formula, symmetry, functional, remark, cross-section at the first peak of the N K edge by the Bethe-Salpeter equation [Mb]
CsNO2, P3121, the Bethe-Salpeter equation for an X-ray absorption spectrum (on r2SCAN's bands), -, 7.20
BrNO, P21/c, the Bethe-Salpeter equation for an X-ray absorption spectrum (on r2SCAN's bands), -, 13.72
BaHf4N6, Cmcm, the Bethe-Salpeter equation for an X-ray absorption spectrum (on r2SCAN's bands), at one of N's 4 sites, 1.94
GaAlN2, Pna21, the Bethe-Salpeter equation for an X-ray absorption spectrum (on r2SCAN's bands), -, 2.90
CsN2P, C2/c, the Bethe-Salpeter equation for an X-ray absorption spectrum (on r2SCAN's bands), -, 3.36
Dy2(CN2)3, C2/m, the Bethe-Salpeter equation for an X-ray absorption spectrum (on r2SCAN's bands), at one of N's 3 sites, 2.24
CHf2N4, P-3m1, the Bethe-Salpeter equation for an X-ray absorption spectrum (on r2SCAN's bands), at one of N's 2 sites, 3.80
N2S2, P21/c, the Bethe-Salpeter equation for an X-ray absorption spectrum (on r2SCAN's bands), -, 3.43